1. AlRhU (P-62m): r²SCAN Al-site V<sub>zz</sub> -1.36 ×10²¹ V/m², η of the EFG at Al 0.72, unsigned quadrupole coupling constant (QCC) of Al 4.81 MHz, highest NQR transition frequency for Al 1.33 MHz
2. CaF<sub>6</sub>InMo (P-31c): r2SCAN+U m<sub>h</sub> (∥ ab) 2.4 mₑ, hole effective mass along [001] 1.7 mₑ